First-principles data

crystal, symmetry, functional, formation energy [eV per atom]
Ir₂NiSr₂, Immm, r2SCAN, -0.26